r²SCAN on r²SCAN+rVV10 geometries run on hydroxylated alpha-phase Al₂O₃ (0001) with 15.3 × 10¹⁴ bridging OH groups per cm², Cl atom (in Cl2Sb; bonded to Sb; accepting an H bond from O; one of 2 alike) of the adsorbed product of the step O-H* + SbCl3 → O-SbCl2* + HCl, coverage 0.73 × 10¹⁴ cm⁻² (remark: the product may have lower forms; less sure, as electrons probably drifted into a level that the hole pulls down) finished: Bader charge of Cl (with the core hole, counting its charge) = 0.06 e, adsorbate's gain of Bader electrons with the core hole (which overstates the charge transfer) = 0.20
transition-state theory on PBEsol with r²SCAN+rVV10's prefactor run on a single Bi adatom on Cu(110) (remark: the same calculation in r2SCAN+rVV10 missed its lab check on barriers) finished: rate per path of hopping in the easiest direction (25 °C) = 1.9e+07 s⁻¹, rate per path of hopping in the easiest direction (100 °C) = 1.8e+08 s⁻¹, rate per path of hopping in the easiest direction (250 °C) = 2.3e+09 s⁻¹, rate per path of hopping in the easiest direction (400 °C) = 9.2e+09 s⁻¹
transition-state theory on r²SCAN+rVV10 run on Ge(111):H (1 H per top Ge), etch step (*Ge)2GeCl2 + HCl(g) → (*Ge)GeCl3 + *GeH (HCl breaking the Ge-Ge back bond; once the site has reacted with 1 HCl), 1.25 nm² slab model (remark: this method missed its lab check on barriers) finished: log10 of the rate of crossing the barrier in s⁻¹ (from the gas at 1 Torr, per free site, 25 °C) = -20.9, log10 of the rate of crossing the barrier in s⁻¹ (from the gas at 1 Torr, per free site, 250 °C) = -10.5, log10 of the rate of crossing the barrier in s⁻¹ (from the gas at 1 Torr, per free site, 600 °C) = -4.8, log10 of the rate constant of crossing the barrier in s⁻¹ (from the adsorbed state, 25 °C) = -15.4, log10 of the rate constant of crossing the barrier in s⁻¹ (from the adsorbed state, 250 °C) = -3.5
DLPNO-CCSD(T)/CBS//B3LYP-D4 plus ωB97M-V/SMD solvation with no outer waters and a literature proton hydration energy run on aqueous-phase deprotonation step [Pb(C₆H₄O₂)(H₂O)₂] → [Pb(C₆H₄O₂)(OH)]⁻ + H₂O + H⁺, ligand, in any protonation state: catecholate (remark: the same calculation in ωB97M-V/SMD missed its lab check; the method's mean absolute error on like measurements is 4.4 log units) finished: pKa at 25 °C = 11.7
PBEsol run on tetragonal (P42/nmc) ZrO₂ co-doped with 3.12 at.% Sr and 3.12 at.% W (cation basis), 0 GPa, Zr₃₀SrWO₆₄ quasirandom supercell, single configuration (remark: the same calculation in r2SCAN+rVV10 missed its lab check) finished: energy relative to the polar Pca21 phase = 10.6 meV per formula unit
rev-vdW-DF2 run on elementary step Al(dmap)(CH₃)* → Al(CH₃)* + dmap* on Ni₂Al₃(10-11) (Al termination), dmap: 1-dimethylamino-2-propoxide (remark: DFT didn't follow the whole path) finished: Al-N distance in the transition state (breaking bond) = 2.17 Å, magnitude of the transition state's imaginary frequency (rigid slab) = 43 cm-1, zero-point correction to the forward barrier = -0.03 eV
ωB97M-V/SMD//B3LYP-D4 run on second intermediate (Int2) in aqueous NH₂O⁻ cleavage of the Si-Si bond in the SiF₃-SiH₃ silicon cluster model, 3 further explicit waters, etchant at 1 mol/L, associative path; at this point: adduct finished: Si-Si Wiberg bond order (bond to the leaving group) = 0.82, intrinsic atomic orbital charge on the central Si = 1.61 e, intrinsic atomic orbital charge on the leaving Si = 0.21 e
RPBE run on threefold-coordinated Si atom bonded to two Si and one O, close to the Al₂O₃/Si(001) interface, 0.6 Å into the Si from interface 2, the lower (001) face of Si against Al2O3, total charge 0, reaction: Si• + HF → Si-F + H (remark: one path at one site in one model; the released atom ends up bonded, not free; an end point may not be fully relaxed; more than one step, with one saddle converged; the path dips below its start; not checked against measurements) finished: forward barrier = 0.96 eV
ωB97M-V/SMD//B3LYP-D4 with 12 explicit outer waters run on [Mn(C₁₀H₁₂N₂O₈)(H₂O)]2− in water, pentagonal bipyramidal, sextet, ligand bound by 2 amine N and 4 carboxyl O; ligand, in any protonation state: ethylenediaminetetraacetate finished: total intrinsic atomic orbital charge on the outer waters = -0.72 e
r2SCAN run on titanium disilicide (TiSi₂) (#63), C49 structure, axes a < c < b, shear on (010) along [100], all other stresses relaxed (remark: past the first instability in r2SCAN) finished: lowest phonon frequency (over a small supercell's wavevectors without the translations, negative if imaginary, at 21% shear strain) = 2.13 THz
r2SCAN run on vanadium aluminium carbide (V₂AlC) (#194), bound Cl–vacancy pair, with the vacancy on the V site,, Cl coordinated by 3 V, one Al displaced from its lattice site onto the V sublattice finished: vibrational energy ħω of Cl in the fixed host (lowest of three modes) = 32 meV, vibrational energy ħω of Cl in the fixed host (middle of three modes) = 33 meV, vibrational energy ħω of Cl in the fixed host (highest of three modes) = 39 meV
optB88-vdW//rev-vdW-DF2 run on Al(CH₃)₂Cl* dissociation into Al(CH₃)₂* and Cl* on Al-terminated Al₃Ta(110) with 15.1 preadsorbed F atoms per nm², lateral cell area: 1.4 nm² (remark: the same calculation in rev-vdW-DF2 missed its lab check on clean surfaces' barriers; the layer has a lower arrangement that the search missed; the surface itself rearranges; counts from the reactant's rearranged layer; the search may have missed a lower arrangement of the layer; may include a further rebuilding of the surface; any barrier to entering the layer is left out) finished: energy of the transition state relative to the gas-phase reactant = -2.04 eV
r²SCAN with HSE06 band edges + a polaron self-interaction correction run on MgZnO₂ (#26), F interstitial, alloy with an ordered atomic arrangement (remark: a lower state may be missing; a charge may not be stable) finished: zero phonon line (electron capture at charge 0) = 2.17 eV, relaxation energy (electron capture at charge 0) = 1.47 eV, mean phonon energy (electron capture at charge 0) = 47 meV, classical barrier to nonradiative capture (electron capture at charge 0) = 0.08 eV
r2SCAN run on non-crystalline In-Zn oxide of metal composition In:Zn = 1:3, O atom (bonded to 3 In and 1 Zn; 3.48 Å from the defect) at interstitial H (charge +1; as a hydroxyl; nearest metals Zn at 2.4 Å, Zn at 2.5 Å, In at 2.6 Å, In at 2.9 Å and Zn at 2.9 Å) (remark: such values missed their lab check; a learned potential made the glass; includes a lasting rearrangement of the glass) finished: quadrupole coupling C_Q of ¹⁷O = 2.40 MHz, field-gradient asymmetry η = 0.66
optB86b-vdW on r²SCAN geometries run on trinickel silicide (Ni₃Si) (#221), Ag interstitial (remark: not checked against measurements; it pushes an atom of Ni off its site) finished: solution energy (against bulk Ag) = 4.68 eV
DD-PBE0 on HSE06 geometries run on monoclinic ZrO2 (P21/c), Ga on Zr's site next to N on O's site, charge -1, spin 1/2, on the O site with 3 Zr at a mean 2.09 Å, about C1 symmetry, nucleus: O with 3 Zr at 2.04 to 2.17 Å, 2.96 Å from the atom with the most spin (remark: this charge is never the stable one) finished: isotropic ¹⁷O hyperfine coupling a = -5.03 MHz, axial ¹⁷O hyperfine coupling b (A∥ = a + 2b) = -3.74 MHz, quadrupole coupling eQVzz/h of ¹⁷O = -0.61 MHz, net spin on the atom (in its Voronoi cell) = 0.023 electrons
r²SCAN with a full core hole run on amorphous Ga-Zn oxide (Ga:Zn = 2:1), O atom (neighbours Ga at 1.86 Å (which has 4 O), Zn at 1.99 Å (4 O), Zn at 2.00 Å (4 O), Zn at 2.09 Å (4 O)), defect-free, quenched sample 1, 1 eV broadening, energy scale calibrated to ZnO's measured peak (remark: such values missed their lab check; a learned potential made the glass) finished: onset of the O K-edge absorption (where the cross-section reaches 0.25 Mb) = 532.78 eV, centroid of the O K-edge absorption (over 528 to 548 eV) = 538.45 eV, peak energy of the O K-edge absorption (1st of 3 peaks) = 535.0 eV, peak energy of the O K-edge absorption (2nd of 3 peaks) = 538.0 eV, peak energy of the O K-edge absorption (3rd of 3 peaks) = 544.9 eV
r²SCAN+rVV10 run on a shorted capacitor of polar (Pca21) ZrO2 (001) between Zr-ended ZrN(111) electrodes, 8 cation planes thick, rock-salt ZrN strained to fit the film, abrupt single-domain model, polarization counted from cubic fluorite (remark: this method missed its lab check; the electrode is strained by up to 6.2%; a band edge is near the Fermi level in r2SCAN+rVV10, so carriers may spill into the film; includes any change in the interface's bonding) finished: effective screening length = 0.059 Å
HSE06 run on tetragonal strontium titanium trioxide (#140), Rh atom occupying a Ti lattice site, charge +1, spin 1, about C1 symmetry, nucleus: Ti with 6 O at 1.85 to 2.14 Å, 3.99 Å from the atom with the most spin, mean of 2 alike (remark: not checked against measurements; some of the distortion may be the host's own) finished: quadrupole coupling eQVzz/h of ⁴⁷Ti = 21.3 MHz, field-gradient asymmetry η = 0.26
RPBE//rev-vdW-DF2 run on the reaction CoCp(CO)2* → CoCp(CO)* + CO* on Co/Si-terminated CoSi2(110) (remark: it probably has a faster way to split) finished: activation barrier from the adsorbed reactant = 0.45 eV, energy of the transition state relative to the gas-phase reactant = 0.17 eV
DLPNO-CCSD(T)/CBS//B3LYP-D4 plus ωB97M-V/SMD solvation run on Si–O bond cleavage in Si(OSiH₃)(OH)₂-OSiH₃ (a cluster model of SiO₂) by OH⁻ in aqueous solution, no further explicit waters, etchant at 1 mol/L, associative path (remark: this method missed its lab check; the change with temperature is unreliable; with so few waters the barrier may be far off) finished: log10 of the Eyring rate per bond in s⁻¹ (80 °C, 1 mol/L of etchant) = 3.7
r²SCAN ΔSCF on r²SCAN+rVV10 geometries run on SiO₂(101) (α-cristobalite, single SiOH: 4.9 nm⁻²), Sb atom (in C6H18SbSi2Sn; bonded to 2 Si and Sn) of the adsorbed product of the step O-SnCl* + Sb(SiMe3)3 → O-Sn(Sb(SiMe3)2)* + SiMe3Cl (earlier: SnCl2 binds at O-H and loses Cl as HCl), coverage 0.61 × 10¹⁴ cm⁻² (remark: not checked against measurements; the product may have lower forms) finished: core-level Sb 3d5/2 binding-energy shift (relative to Sb bonded to 3 Si in gaseous Sb(SiMe3)3) = -0.36 eV, initial-state part of the Sb 3d5/2 shift (relative to Sb bonded to 3 Si in gaseous Sb(SiMe3)3) = 0.38 eV, final-state (screening) part of the Sb 3d5/2 shift (relative to Sb bonded to 3 Si in gaseous Sb(SiMe3)3) = -0.74 eV
PBEsol ΔSCF on HSE06+D3(BJ) geometries run on 1L MoS₂ covered by amorphous HfO₂, Mo atom (bonded to 5 S at 2.36 to 2.39 Å; 2.4 Å from the defect's centre; 3.0 Å into the monolayer MoS2 from the other interface) at an S vacancy (charge 0; 1.5 Å into the monolayer MoS2 from the interface) in a stack (remark: atoms' shifts narrowly missed their lab check; one small model of the interface) finished: core-level Mo 3d binding-energy shift (relative to the mean line inside the monolayer MoS2 without the defect) = -0.15 eV, initial-state part of the Mo 3d shift (relative to the mean line inside the monolayer MoS2 without the defect) = -0.06 eV, final-state (screening) part of the Mo 3d shift (relative to the mean line inside the monolayer MoS2 without the defect) = -0.09 eV
LDA run on perovskite CaTiO3 with 1 Sc for Ti and 1 interstitial H in 8 formula units, lowest arrangement found, stress-free, space group P1, pseudocubic axes a ≤ b ≤ c (remark: the same calculation in PBEsol on the r2SCAN+rVV10 structure missed its lab check) finished: optical permittivity along a = 5.95, optical permittivity along b = 5.65, optical permittivity along c = 5.79